DFT results

compound & space group & system & functional & remark & result \\
\hline
Au1 Pd1 Sc2 & P4/mmm & Hf incorporated on the Sc sublattice, 1 of 16 replaced & GGA-PBEsol & - & density of states within about 0.4 eV of the Fermi level 0.800 states/eV per atom \\
B2 Nb3 Ru5 & P4/mbm & Cl incorporated on the B sublattice, 1 of 8 replaced & HSE & - & density of states within about 0.4 eV of the Fermi level 0.201 states/eV per atom \\
Pt3In2 & P63/mmc & Cd substituting for In (site 2 of 3), 1 in 16 & r²SCAN & - & density of states within about 0.4 eV of the Fermi level 0.264 states/eV per atom \\
fcc palladium & - & substitutional Ta dopant, dopant: Ta, 6.25% & SCAN+rVV10 & - & density of states within about 0.4 eV of the Fermi level 1.182 states/eV per atom \\
Bi2 In9 Sn1 & P4/mmm & neutral In vacancy (site 2 of 4), 24 atoms per supercell & AM05 & - & density of states within about 0.4 eV of the Fermi level 0.523 states/eV per atom \\
Pt1 Sr2 Zn7 & C222 & Al incorporated on the Zn sublattice (site 4 of 5), 1 of 21 replaced & r2SCAN+rVV10 & - & density of states within about 0.4 eV of the Fermi level 0.429 states/eV per atom \\
TaMoSe4 & - & neutral Se vacancy (next to 1 Mo and 2 Ta) in a sheet, 36-atom cell & HSE & - & density of states within about 0.4 eV of the Fermi level 0.175 states/eV per atom \\
Ge1 La1 Pd2 Sb1 & Cmme & Si incorporated on the Ge sublattice, 1 of 6 replaced & HSE & - & density of states within about 0.4 eV of the Fermi level 0.330 states/eV per atom \\
As2 Cu5 Sb1 Se8 & P1 & far configuration & r²SCAN & - & density of states within about 0.4 eV of the Fermi level 0.441 states/eV per atom; interaction energy of the pair (negative for attraction) -0.616 eV \\
Al1 Fe1 Hf1 Pd1 & I-4m2 & neutral Pd vacancy, 32 atoms per supercell & GGA-PBEsol & - & density of states within about 0.4 eV of the Fermi level 0.625 states/eV per atom; spin polarisation near the Fermi level -5.90 %; net spin moment of the cell 0.732 μB; largest spin moment on one atom 1.566 μB \\
VNbO4 & I-4m2 & Sn substituting for Nb, 20% Sn & LDA & - & density of states within about 0.4 eV of the Fermi level 0.497 states/eV per atom; spin polarisation near the Fermi level 88.00 %; net spin moment of the cell 8.762 μB; largest spin moment on one atom 1.665 μB \\
Fe6 Si1 & R-3m & - & GGA-PBEsol & - & density of states within about 0.4 eV of the Fermi level 0.930 states/eV per atom; spin polarisation near the Fermi level 27.20 %; largest spin moment on one atom 2.303 μB \\
Hf2TiV2S10 & P-3m1 & Fe substituting for V, 1 in 6 & rVV10 & doubtful: the cells may differ in a second way, such as a distortion that only some of them made, so their differences needn't come from the stated change & density of states within about 0.4 eV of the Fermi level 0.432 states/eV per atom; spin polarisation near the Fermi level 38.32 % \\
Ca3Au6Si5Ge & Fmm2 & - & r²SCAN & - & density of states within about 0.4 eV of the Fermi level 0.270 states/eV per atom \\
Ca2 Fe1 Ir1 O6 & C2/m & neutral O vacancy (3-fold site), 40 atoms per supercell & optPBE-vdW & not the ground state; doubtful & density of states within about 0.4 eV of the Fermi level 0.584 states/eV per atom; spin polarisation near the Fermi level 26.15 %; net spin moment of the cell 12.72 μB; largest spin moment on one atom 3.478 μB \\
Ag1 C1 Ru1 Sc2 & P4/mmm & N incorporated on the C sublattice, 1 of 6 replaced & HSE & - & density of states within about 0.4 eV of the Fermi level 0.390 states/eV per atom \\
TaCoSi & Pnma & Hf substituting for Ta, 1 in 8 & HSE & - & density of states within about 0.4 eV of the Fermi level 0.237 states/eV per atom \\
TiS & P63/mmc & Ag substituting for Ti, 1 in 18 & TM & - & density of states within about 0.4 eV of the Fermi level 0.660 states/eV per atom \\
L12 Ni3Fe & Pm-3m & Mg substituting for Ni, 1 in 24 & r²SCAN & - & density of states within about 0.4 eV of the Fermi level 0.621 states/eV per atom; spin polarisation near the Fermi level -61.09 %; largest spin moment on one atom 3.133 μB \\
Hf4Cr3C2N5 & R3m & S substituting for N (site 1 of 5), 6.67% S & TASK & doubtful: the cells may differ in a second way, such as a distortion that only some of them made, so their differences needn't come from the stated change & density of states within about 0.4 eV of the Fermi level 0.314 states/eV per atom; spin polarisation near the Fermi level 54.81 %; net spin moment of the cell 26.65 μB; largest spin moment on one atom 3.218 μB \\
PtNi3GeSi3 & R3 & - & vdW-DF-cx & - & density of states within about 0.4 eV of the Fermi level 0.401 states/eV per atom \\
Nb5Mo & P4/mmm & - & r2SCAN+rVV10 & - & density of states within about 0.4 eV of the Fermi level 1.151 states/eV per atom \\
L12 FePd3 & - & W incorporated on the Fe sublattice, 1 of 8 replaced & BEEF-vdW & - & density of states within about 0.4 eV of the Fermi level 1.058 states/eV per atom; spin polarisation near the Fermi level -48.33 %; net spin moment of the cell 30.05 μB; largest spin moment on one atom 3.353 μB \\
fluorite-type nickel disilicide & - & - & optB88-vdW & - & density of states within about 0.4 eV of the Fermi level 0.286 states/eV per atom \\